| Compound | Case | Theory | Remark | Result |
|---|---|---|---|---|
| amorphous InGaZnO4 (cooled at 270 K/ps) | O atom (bonded to 1 In and 3 Zn; 3.10 Å from the defect) at an O vacancy (charge +2; the missing O was bonded to 1 In, 1 Ga and 1 Zn; nearest metals In at 2.6 Å, Zn at 2.7 Å, Zn at 2.8 Å, Ga at 2.9 Å and In at 3.1 Å) | r²SCAN | not checked against measurements; a learned potential made the glass; includes a lasting rearrangement of the glass; without the cell's charged background, about 0.2 eV higher per unit of positive charge; with the core hole its sign may differ | initial-state O 1s binding energy relative to the average for oxygen in the defect-free film -0.04 eV; initial-state chemical shift of the O 1s XPS binding energy from the same atom's defect-free value 0.45 eV |
| Si(100)-(2×1), with one H on each dimer atom | tricarbonyl(cycloheptatriene)molybdenum adsorbed, 1.18 nm² cell, gas at 10 Pa | transition-state theory on optB88-vdW//r2SCAN+rVV10 | not checked against measurements | log10(equilibrium coverage) of the molecularly adsorbed species at 250 °C, as a fraction of sites and with reactions neglected -7.8 |
| interstitial Ca atom in organosilicate glass (SiCOH) with one methyl per three Si atoms | defect charge 0, energetically preferred site of each cell, arithmetic mean over cells | HSE06 on r2SCAN geometries | not checked against measurements; the glass is a bond-switching model | dissolution energy with respect to a free Ca atom -2.00 eV |
| TiC(100)-supported Cu_4 cluster (bare support) | lowest-energy non-flat-lying structure | r2SCAN+rVV10 | - | d_min(Cu-Cu) in the cluster 2.33 angstrom; minimum distance to surface C atoms 1.87 angstrom; cluster net charge from Bader analysis 0.27 e; total Hirshfeld spin moment of the cluster 0.0 Bohr magnetons; metal–support adhesion energy of the whole cluster, with the free cluster held in its adsorbed shape (positive if bound) 6.79 eV |
| gallium arsenide | Sb_As defect, charge state 0, 1×10²⁰ defects per cm³ | HSE06 (partly with r2SCAN force constants) + T-matrix and Boltzmann transport | the same calculation in r2SCAN missed its lab check | mean phonon-defect scattering rate at 0.5 THz (mass perturbation only) 0.0048 ns⁻¹; mean phonon-defect scattering rate at 1 THz (mass perturbation only) 0.098 ns⁻¹; mean phonon-defect scattering rate at 1.5 THz (mass perturbation only) 0.86 ns⁻¹; mean phonon-defect scattering rate at 2 THz (mass perturbation only) 7.4 ns⁻¹; mean phonon-defect scattering rate at 3 THz (mass perturbation only) 5.5 ns⁻¹; mean phonon-defect scattering rate at 4 THz (mass perturbation only) 2.5 ns⁻¹ |
| SiH2 adsorbed on the Ru(0001)(2×2)-O surface with O in hcp hollows at 1/4 ML | adsorbed without dissociation, 0.99/nm² | rev-vdW-DF2 | a bond of the surface opens | shortest adsorbate–surface Si–Ru distance 2.41 angstrom |
| unsupported monoclinic θ-Al2O3(-201) film (C2/m, 4 cation layers) | bare slab, Miller indices for a 11.8 × 2.9 × 5.6 Å cell | one-shot HSE06 on r2SCAN+rVV10 orbitals and geometries | not checked against measurements | energy of the crystal that it was cut from relative to the bulk α (corundum, R-3c) phase 45.1 meV per cation |
| aqueous-phase reaction of HF and H3O⁺ with the Si cluster model Si(SiH3)F2-SiH3 that breaks the Si–Si bond | 3 additional explicit water molecules, 1 M preassociated etchant, associative pathway | ωB97M-V/SMD//B3LYP-D4 | this method missed its lab check | gas-phase electronic component of the free-energy barrier at 25 °C 230.6 kJ/mol; ΔΔG‡_solv (continuum model, 25 °C) -192.6 kJ/mol; ΔZPVE term in ΔG‡ (25 °C) 15.6 kJ/mol; thermal enthalpy correction to ΔG‡ (excluding ZPE) at 25 °C 0.5 kJ/mol; entropic component of the activation free energy (−TΔS, 25 °C) 53.1 kJ/mol |
| clean (100) surface of TiN | MoOCl4 adsorbed on a full inhibitor layer of acetic acid (bound by AcOH → C2H3O2* + ½ H2; 5.6 per nm²), lateral cell area: 1.78 nm² | transition-state theory on rev-vdW-DF2//r2SCAN+rVV10 | not checked against measurements; each molecule is taken to wait as the bound ion; the adsorbed precursor is ionized, so this holds only at about one per cell; with estimated vibrations | molecular desorption activation energy from the local Arrhenius slope at 400 °C 1.57 eV; log10[k_des,mol (s⁻¹)] at 250 °C 1.4; log10[k_des,mol (s⁻¹)] at 400 °C 4.8; log10[k_des,mol (s⁻¹)] at 550 °C 6.9 |
| unsupported 8-cation-layer (110) slab cleaved from ferroelectric o-ZrO2 (Pca21) | polar c axis, 1 NH substituting for O per face in a 37 Å² surface cell | PBEsol on r2SCAN+rVV10 geometries | not checked against measurements; sensitive to the arrangement of H | absolute electrostatic potential energy difference between the vacuum regions on either side of the slab 0.01 eV |
| single Rh atom on suspended single-layer 1H-NbS2 with one V_S in the top face | - | rev-vdW-DF2 | not checked against measurements; a trap on the path costs more to leave; from below, a trap on the path costs more to leave | ΔE‡ for downward passage through the sheet, relative to the landing site on the upper face 1.41 eV; E_a for penetration of the sheet from below, from the landing site 1.33 eV |
| the reaction Mo(Cp)* → Mo* + (Cp)* on Mo(110) precovered with 10.7 O per nm² | 1.12 nm² cell | RPBE//rev-vdW-DF2 | this method puts whole depositions too far uphill; the layer rearranges into a higher form than its reference, and a lower one may exist; the layer has a lower arrangement that the search missed | ΔE_r (each adsorbed species calculated separately) 1.69 eV |
| α-quartz SiO2(0001) with a geminal silanol surface concentration of 9.7 × 10¹⁴ cm⁻² | Al atom (bonded to 3 C, and to O of the surface) of intact adsorbed AlEt3, areal coverage of 0.70 per square nanometer | r2SCAN ΔSCF on r2SCAN+rVV10 geometries | its lab check passed, but had no case like this; its calibration, in a metal, may not carry over | Al 2p3/2 binding energy (referenced to the vacuum level of the adsorbate-free surface, calibrated to one measured line) 77.67 eV |
| an O vacancy in amorphous In-Ga-Zn oxide (In:Ga:Zn = 5:1:3) | 168-atom sample no. 5, Fermi level at the conduction band minimum, against ½O2 | HSE | a learned potential made the glass; not checked against measurements | formation plus migration energy for long-range diffusion, from the lowest-energy site, charge state +2 2.81 eV |
| monoclinic hafnium oxide | Ta_Hf defect, charge -1, spin 1, about C1 symmetry, nucleus: Hf with 7 O at 2.06 to 2.25 Å, 3.39 Å from the atom with the most spin | DD-PBE0 on HSE06 geometries | hardly checked against measurements for such a metal; the isotropic part lacks core polarization | ¹⁷⁷Hf Fermi contact hyperfine interaction 6.70 MHz; ¹⁷⁷Hf dipolar HFC A_dip (A∥ = A_iso + 2A_dip) -0.18 MHz |
| Cd-doped InAs (F-43m, 6.25% of In sites substituted, 1.1×10²¹ cm⁻³) | regular array of uncharged dopant atoms, r2SCAN+rVV10-optimized cell of the undoped host, spin-orbit effects omitted | TASK on r2SCAN geometries | not checked against measurements | E_V(doped) − E_V(undoped) with the host cores aligned 0.122 eV; valence-band-edge spectral weight after doping 97 %; atom-projected weight of Cd at the valence band edge E_V 3.2 %; ΔE_C on doping (host-core aligned) 0.140 eV; fraction of spectral weight preserved at the conduction band edge 98 %; CBM weight on Cd 2.7 % |